Calculated properties

compound  symmetry  method  theoretical HOMO-LUMO gap [eV]  maximum atom-resolved spin moment [μ_B]
Mg5CuO6  C2/m  DFT-HSE06  3.403  0.758